Computed values

1. amorphous form of InGaZnO₄, Ga atom (bonded to 5 O; to 4 O without the defect; 2.53 Å from the defect) (the higher in shift of 2 such) at interstitial H (charge -1; as a hydroxyl; nearest metals Ga at 2.5 Å, Ga at 2.5 Å, Ga at 2.8 Å, Ga at 2.9 Å and In at 3.0 Å): DFT (r2SCAN) (remark: not checked against measurements; a learned potential made the glass; metals trap two of the electrons, and in HSE06 such forms are almost never as stable as charge +1; includes a lasting rearrangement of the glass; without the cell's charged background, about 0.2 eV higher per unit of positive charge; with the core hole its sign may differ) initial-state Ga 1s binding-energy shift (relative to its element's mean in the defect-free film) 0.27 eV, initial-state Ga 1s binding-energy shift (relative to the same atom without the defect) -0.11 eV